First-principles data

Q: What does r²SCAN give for the (10-1) surface plane of Hf3NiGe3 [C2/m] (spin polarisation off)?
A: The surface energy σ is 1.9 J m⁻².